Simulation summary

InBi3Ta4O16 in P1; r²SCAN; low-frequency dielectric constant 45.0
B6Sb5P in P31m, +3% shear strain between [11-20] and [0001]; PBEsol (remark: doubtful); low-frequency dielectric constant 11.8